free-standing (011) slab of polar orthorhombic (Pca21) HfO$_2$ with 10 cation layers, bulk polarization along c, pristine surfaces by r2SCAN+rVV10 (remark: this method missed its lab check; it may have no barrier to the lower form; only metastable) => (d_1,2 − d$_{bulk}$)/d$_{bulk}$ for cation planes numbered from the +P face -25.0 %, (d_2,3 − d$_{bulk}$)/d$_{bulk}$ for cation planes numbered from the +P face 15.4 %, (d_3,4 − d$_{bulk}$)/d$_{bulk}$ for cation planes numbered from the +P face -5.1 %, (d_4,5 − d$_{bulk}$)/d$_{bulk}$ for cation planes numbered from the +P face 4.5 %, (d_5,6 − d$_{bulk}$)/d$_{bulk}$ for cation planes numbered from the +P face -2.3 %, (d_6,7 − d$_{bulk}$)/d$_{bulk}$ for cation planes numbered from the +P face 4.7 %